## SiOCH model surface of methylated a-SiO₂ (2.8 Si-CH₃/nm², 1.4 OH/nm²), isopropanol adsorbed, 10 Pa gas pressure, 1.45 nm² cell
transition-state theory on HSE06-D3(BJ)//r²SCAN+rVV10 results
remark: not checked against measurements; one patch of a glass that a learned potential made; the slab may have a lower form
log10 of the equilibrium fractional coverage by the intact molecule, ignoring reactions (250 °C): -5.4